Simulation summary

A nanosheet of cadmium dibromide was studied in DFT (PBE), where its E_vac − E_VBM equals 7.30 eV.

Within PW91, a nanosheet of tin(II) oxide is found to have an E_vac − E_VBM of 5.51 eV.

Within DFT (PBE), a nanosheet of SnSb2Te4 is found to have an E_vac − E_VBM of 4.94 eV.

A nanosheet of Bi4S3Se3 was studied in vdW-DF2, where its E_vac − E_VBM equals 6.52 eV.